Zr3TiTe20 in Amm2 by r2SCAN+rVV10 -> shortest contact between layers 4.17 Å
TiF in R-3m by r2SCAN+U+rVV10 -> shortest contact between layers 2.86 Å
Ta2PtSe7 in C2/m by r2SCAN+rVV10 -> shortest contact between layers 3.40 Å
AuGaI3Br in P1 by r2SCAN+rVV10 -> shortest contact between layers 3.42 Å